DFT results

RuPt4 (space group I4/m) was studied in HSE06, where its bulk modulus K equals 295 GPa.

Within PBEsol, Ba3Sr3P3ICl2 (space group No. 8) is found to have a bulk modulus K of 31 GPa.

PtI2Br2 (space group No. 10) was studied in LDA, where its bulk modulus K equals 35 GPa.

Within MACE-MPA-0 (machine-learned potential), ZrRhNiIn (space group No. 216) is found to have a bulk modulus K of 136 GPa.